Calculated properties

[r2SCAN+rVV10] rearranged amorphous SiO2 with free OH groups after adsorption of 0.7 HF/nm², removal of one surface atom as H2O(g), 1.45 nm² surface cell (remark: not checked against measurements; a rebuilt layer, which a real surface needn't reach; an upper bound; one patch of a glass that a learned potential made): E_removal (easiest site found, any ligands from the surface) = 4.98 eV
[r2SCAN+rVV10] initially bare Au(111), after adsorbing 10.3 Cl per nm², removal of one surface atom as AuCl(g), 0.87 nm² cell (remark: not checked against measurements; a rebuilt layer, which a real surface needn't reach; an upper bound): E_removal (easiest site found, any ligands from the surface) = 3.13 eV